DFT results

A sheet of SnTe2 was studied in DFT (PBE), where its cell length a equals 4.132 Å, its mean nearest-neighbour distance equals 2.979 Å, its thickness excluding van der Waals radii equals 3.568 Å and its mean bond length at the Te site for 3-fold coordination equals 2.979 Å. Within rVV10, Mo₂TiReTe₈ (space group Pmm2) is found to have a cell length a of 3.658 Å, a b-axis length of 13.89 Å and a cell parameter along the c axis of 6.327 Å.